Calculated properties

Crystal & Symmetry & Method & Formation energy [eV per atom] \\
\hline
K₃Li₃P₂ & No. 156 & r2SCAN meta-GGA & -0.5 \\
Zr6Rh7Al16 & Fm-3m & r2SCAN meta-GGA & -0.9 \\
CaB₂C₆ & No. 191 & r2SCAN meta-GGA & -0.2 \\
Pt₅SiSb & No. 123 & r2SCAN meta-GGA & -0.4 \\
Th3B2N3 & Cmmm & r2SCAN+rVV10 & -1.5 \\
Sc₃GeS₂ & No. 71 & r2SCAN meta-GGA & -1.8 \\
YCu₄Al₈ & No. 139 & r2SCAN meta-GGA & -0.3 \\
Zr2TcRu & Fm-3m & r2SCAN meta-GGA & -0.6 \\